Calculated properties

DFT-r2SCAN predicts that monoclinic HfNi2N (P2_1/c) has a calculated band gap of 0.00 eV.
r2SCAN+rVV10 predicts that MgHg2CoTe4 (I-42m) has a volume of 32.1 Å³/atom.
DFT-r2SCAN predicts that monoclinic ZnIn2GeN4 (Pc) has a density of 6.57 g/cm³, an energy above competing phases of 53 meV/atom and a cohesive energy of 3.83 eV/atom.
r2SCAN+rVV10 gives Heusler Co2MnSi(111) surface (Fm-3m) a surface energy of 3.14 J/m2.
r2SCAN+rVV10 gives hexagonal BiIrO3 (P6_322) a calculated band gap of 1.46 eV.
DFT-r2SCAN gives orthorhombic ZrGe7 (Imma) a formation energy of -0.08 eV/atom.
r2SCAN+U+rVV10 gives monoclinic CrVF8 (P2_1/c) a largest atomic moment of 2.36 μB, a magnetisation of 0.00 T and a lead of parallel spins over the best other order of -5 meV per magnetic atom.
r2SCAN+rVV10 predicts that monoclinic GaAt3 (C2/m) has a magnetic moment of 0.00 μB/atom.
r2SCAN+rVV10 gives trigonal CaGa4As4 (P-3m1) a shear modulus of 46 GPa and a Young's modulus of 112 GPa.
DFT-r2SCAN predicts that NbSi2N4 (P63/mmc) has a formation energy of -1.15 eV/atom.
r2SCAN+rVV10 gives monoclinic InGeSb (C2/m) a volume of 30.3 Å³/atom.
r2SCAN+rVV10 predicts that rhombohedral PbSnTe2(10-14) surface (R-3m) has a surface energy of 0.34 J/m2.
DFT-r2SCAN gives monoclinic BaGa3SbO5 (P2_1) a density of 5.63 g/cm³, an energy above competing phases of 74 meV/atom, a cohesive energy of 4.74 eV/atom and a states at Fermi level of 0.03 per eV per atom.
DFT-r2SCAN predicts that hexagonal Nb3C (P6_322) has a magnetic moment of 0.00 μB/atom.
r2SCAN+rVV10 predicts that tetragonal Rb2SCl4(111) surface (I4/mmm) has a surface energy of 0.23 J/m2.
DFT-r2SCAN gives rhombohedral molybdenum sesquioxide(01-12) surface (R-3c) a work function of 3.94 eV.
DFT-r2SCAN gives TaMo2GaB4 (Pmmm) a magnetic moment of 0.00 μB/atom.
DFT-r2SCAN predicts that trigonal Sc2VON2 (P3m1) has a volume of 10.7 Å³/atom.
vdW-DF-cx predicts that triclinic GeReS3 (P1) has a density of 5.81 g/cm³ and an energy above competing phases of 46 meV/atom.
DFT-r2SCAN gives tetragonal Fe2NiGa (P4/nmm) a bulk modulus of 175 GPa.
DFT-r2SCAN predicts that orthorhombic Mn2Ni3Si3 (Pnma) (remark: the magnetic order is undecided) has a magnetic moment of 0.00 μB/atom.
DFT-r2SCAN predicts that TlCu3ZnS3 (Pmm2) has a formation energy of -0.38 eV/atom.
r2SCANh gives rhombohedral Mg4V3O7 (R-3) a volume of 9.5 Å³/atom.
PBE0 gives orthorhombic Cs2LaF5 (Pnma) a calculated band gap of 9.21 eV.